a free-standing (011) film of 8 cation layers cut from polar orthorhombic (Pca21) Hf0.5Zr0.5O2, polar axis c, Hf and Zr in alternate planes, at -1.5% biaxial strain, bare by HSE06 on r2SCAN+rVV10 geometries (remark: not checked against measurements; it may have no barrier to the lower form; only metastable; the k-mesh can miss a band edge) → electron affinity E_vac − E_C (bulk E_C, surface with positive bound polarization charge) 0.18 eV, bulk-referenced electron affinity (negative polarization face) 2.36 eV